{"formula": "TiNbZn2", "sg": "P4/mmm, No. 123", "xc": "DFT-r2SCAN", "mean Ti Bader volume [Å3]": 11.2, "mean Nb Bader volume [Å3]": 17.5, "mean Zn Bader volume [Å3]": 16.6}
{"formula": "Cs4ZrO4", "sg": "P2_1/c, No. 14", "xc": "r²SCAN+rVV10", "mean Cs Bader volume [Å3]": 35.0, "mean Zr Bader volume [Å3]": 13.3, "mean O Bader volume [Å3]": 19.3}
{"formula": "RbRhF4", "sg": "C2/c, No. 15", "xc": "DFT-r2SCAN", "mean Rb Bader volume [Å3]": 24.3, "mean Rh Bader volume [Å3]": 12.1, "mean F Bader volume [Å3]": 13.4}
{"formula": "MgNi6ZnN2", "sg": "Fm-3m", "xc": "DFT-r2SCAN", "mean Mg Bader volume [Å3]": 5.3, "mean Ni Bader volume [Å3]": 12.0, "mean Zn Bader volume [Å3]": 12.5, "mean N Bader volume [Å3]": 7.8}
{"formula": "CsRb2Mn3Cl9", "sg": "R-3m", "xc": "r²SCAN+U+rVV10", "mean Cs Bader volume [Å3]": 34.9, "mean Rb Bader volume [Å3]": 28.9, "mean Mn Bader volume [Å3]": 10.9, "mean Cl Bader volume [Å3]": 30.2}
{"formula": "Cs2Fe2Br7", "sg": "Cm, No. 8", "xc": "r²SCAN+U+rVV10", "mean Cs Bader volume [Å3]": 38.7, "mean Fe Bader volume [Å3]": 14.2, "mean Br Bader volume [Å3]": 41.2}
{"formula": "La2RhIrGe4", "sg": "Amm2, No. 38", "xc": "DFT-r2SCAN", "mean La Bader volume [Å3]": 22.0, "mean Rh Bader volume [Å3]": 20.2, "mean Ir Bader volume [Å3]": 22.9, "mean Ge Bader volume [Å3]": 19.8}
{"formula": "Na2MgMnO4", "sg": "P2/m, No. 10", "xc": "r²SCAN+U", "mean Na Bader volume [Å3]": 7.5, "mean Mg Bader volume [Å3]": 4.4, "mean Mn Bader volume [Å3]": 7.0, "mean O Bader volume [Å3]": 13.6}
{"formula": "HgCd3Se4", "sg": "Pmn2_1, No. 31", "xc": "r²SCAN+rVV10", "mean Hg Bader volume [Å3]": 27.1, "mean Cd Bader volume [Å3]": 22.2, "mean Se Bader volume [Å3]": 33.7}
{"formula": "ScCo3Zn9", "sg": "C2/m", "xc": "DFT-r2SCAN", "mean Sc Bader volume [Å3]": 11.8, "mean Co Bader volume [Å3]": 13.3, "mean Zn Bader volume [Å3]": 14.2}
{"formula": "Ti5TaRu4", "sg": "P4/mmm, No. 123", "xc": "DFT-r2SCAN", "mean Ti Bader volume [Å3]": 9.6, "mean Ta Bader volume [Å3]": 22.1, "mean Ru Bader volume [Å3]": 20.0}
{"formula": "Ru4Ga3Ge", "sg": "Pmmm, No. 47", "xc": "DFT-r2SCAN", "mean Ru Bader volume [Å3]": 15.9, "mean Ga Bader volume [Å3]": 10.8, "mean Ge Bader volume [Å3]": 11.8}